monoclinic hafnia [No. 14], pair made of S replacing O and an O vacancy, on the O site with 3 Hf neighbours at a mean 2.08 Å and the O site with 3 Hf neighbours at a mean 2.08 Å, net spin 1 μB at charge +3 and 0 μB at charge +2, in a metastable form at charge +2 / r2SCAN meta-GGA (remark: it has rearranged away from the named sites; one charge is never the lowest (negative U); the host also self-traps holes; such energies were too low in their lab check) / vertical hole photoionization energy of the defect in charge state +3 1.55 eV